Compound	Symmetry	System	experiment	Functional	Remark	Result
Ce2Ru2Al2C	C2/m	-1.5% uniaxial strain along [100]	-	PBEsol	-	mean atomic volume 18.1 Å3/atom
InAl3BAs5	R3m, No. 160	applied [11-20]–[1-100] shear of +0.75%	-	PBEsol	doubtful: the k-mesh, or the interpolation on it, may be too coarse	energy relative to the unstrained structure 0.050 meV/atom; shear component of the stress tensor 0.169 GPa
In2SnBr2I4	C2/m, No. 12	-	-	r2SCAN	-	hole conductivity effective mass (directional harmonic mean) 1.120 m₀
MgBeZn4S6	Cm	-1% uniaxial strain along [100]	-	PET-OMat-S (machine-learned potential)	-	mean atomic volume 19.5 Å3/atom
Al2Se5	C2/m, No. 12	at 1.5 GPa	-	HSE06+D3	-	mean atomic volume 23.6 Å3/atom
Sc2TaC2	C2/c, No. 15	biaxially strained by -1% in the (001) plane	-	r2SCAN+SOC	-	mean atomic volume 14.3 Å3/atom
SrGeH6	Fm-3m	-	-	r2SCAN-L	-	mean atomic volume 16.1 Å3/atom
La4Au3Li	Pmm2	on the lattice of La4Au3Zn	-	PBEsol	-	Debye temperature from elastic constants 103.1 K
Mg2Ge	P-62m	-	Mg2Ge (antifluorite, Fm-3m): density 3.08 g/cm³	r2SCAN	-	crystal density 3.396 g/cm³; ⟨dNN⟩ 2.746 angstrom; unit-cell edge length a 7.072 angstrom; c-axis length 4.106 angstrom; shortest Mg–X distance (X any atom) 2.670 angstrom
Pd2Sn	P6_3/mmc, No. 194	-	-	LDA	-	DOS within ~0.2 eV of EF 0.429 states/eV per atom
GaNbF8	Cmmm, No. 65	-	-	evGW0@r2SCAN	-	strong-absorption onset (α = 10 μm⁻¹) 9.438 eV; reflectivity at 589 nm 3.713 %; real refractive index (589 nm) 1.477; extinction coefficient κ (λ = 589 nm) 0.000; real refractive index (193 nm) 1.558; extinction coefficient κ (λ = 193 nm) 0.000
SrMg2La	Fm-3m	-	-	SOGGA	-	DOS within ~0.2 eV of EF 1.085 states/eV per atom; mean Fermi speed 2.994 10⁵ m/s; G_VRH 18.21 GPa; E_VRH 45.14 GPa; C11 40.26 GPa; C12 23.11 GPa